With r2SCAN, we obtain for Na₂ThP₂ in P3̄m1, No. 164 a m_e* of 0.66 m₀.
Calculations on Mg₂Zn₃S₂Te₃ in R3m, No. 160 with r2SCAN+rVV10 yield a m_e* of 0.23 m₀.
With r2SCAN, we obtain for NbPtTl in F4̄3m, No. 216 a m_e* of 0.19 m₀.
With PBEsol, we obtain for CdZn₄S₄Se in R3m, No. 160 a m_e* of 0.14 m₀.
With PBEsol, we obtain for Cu₂CdI₄ in P4̄2m, No. 111 a m_e* of 0.19 m₀.
With r2SCAN, we obtain for BaAlGaTe₄ in P4̄2m, No. 111 a m_e* of 0.29 m₀.
Calculations on Ti₂Pt₂TlSb in I4̄2d, No. 122 with LDA yield a m_e* of 0.75 m₀.
With AK13, we obtain for GaSc₄N₅ in I4/m, No. 87 (remark: doubtful) a m_e* of 0.45 m₀.
With r2SCAN+rVV10, we obtain for Zn₂SnSiO₆ in R3, No. 146 a m_e* of 0.28 m₀.
With r2SCAN, we obtain for Ti₂SnO₆ in P3̄1m, No. 162 a m_e* of 0.85 m₀.
With r2SCAN, we obtain for Fr2CaH4 in I4/mmm a m_e* of 0.54 m₀.
With HSE06, we obtain for BaAu₂SnTe₄ in I222, No. 23 a m_e* of 0.31 m₀.